Calculated properties

1. monoclinic Mn1 Na2 O8 S2 (C2/c): r²SCAN+U shear modulus 27 GPa, Young's modulus 68 GPa